{"formula": "(10-10) surface of β-Si3N4 bearing 4.5 NH2 and 4.5 NH per nm², after 3.0 NH2 per nm² were replaced by Br", "case": "1.32 nm² surface cell", "xc": "r²SCAN+rVV10", "remark": "from a provisional projection", "mean Br-Si ICOHP (added Br bonded to 1 Si) [eV]": -6.07, "mean Br-Si bond order ICOBI (added Br bonded to 1 Si)": 0.81}
{"formula": "hydroxylated monoclinic HfO2(001), with 7.6 bridging OH per nm²", "case": "surface Hf atom (bonded to 6 O, and to Cl of the adsorbate; 1.1 Å below the adsorbate-free surface's top heavy atom) beside the adsorbed product of the step O-H* + O-HfCl3* → (O)2HfCl2* + HCl (earlier: HfCl4 binds at O-H and loses Cl as HCl), coverage 0.95 per nm²", "xc": "r²SCAN on r²SCAN+rVV10 geometries", "remark": "the product may have lower forms", "Bader charge of Hf (ground state) [e]": 2.65, "Bader charge of Hf (with the core hole, counting its charge) [e]": 2.78}
{"formula": "Y on Hf's site in a stack of amorphous HfO2 between TiN(001) electrodes", "case": "2.4 Å from the electrode's outer plane at interface 1, at a site bonded to 1 N + 5 O, 8.6×10¹³ per cm²", "xc": "HSE06", "remark": "one site in one model; a hybrid's energy for a metal is a doubtful reference; not checked against measurements", "formation energy at the electrode's Fermi level (against hcp Y and hcp Hf) [eV]": -0.71}
{"formula": "hydroxylated wurtzite ZnO(0001), with 5.6 bridging OH per nm²", "case": "Cl atom (in ClHOSn; bonded to Sn) of the adsorbed product of the step O-SnCl3* + H2O → O-SnCl2(OH)* + HCl (earlier: SnCl4 binds at O-H and loses Cl as HCl), coverage 0.92 per nm²", "xc": "HSE06 ΔSCF on r²SCAN+rVV10 geometries", "remark": "its lab check passed, but had no case like this; the slab has an unscreened polarization field; the slab's own field lowers the top's lines by roughly 0.2 eV against the substrate's; the product may have lower forms; less sure, as electrons probably drifted into a level that the hole pulls down", "core-level Cl 2p3/2 binding energy (from the vacuum level of the adsorbate-free surface, calibrated to one measured line) [eV]": 202.31}